Simulation summary

Within DD-r²SCAN + one-dimensional multiphonon theory with HSE06 coupling, Zr at an interstitial site in diamond cubic Si (Fd-3m) (net spin 2 μB at charge +2 and 3 μB at charge +1) (remark: the spin is unsure; from an extrapolated curve; other routes probably dominate; such values missed their lab check badly, and real capture can be far faster) is found to have a hole trapping cross-section at 300 K, direct multiphonon mechanism, trap charge +1 before capture of 4.3e-18 cm².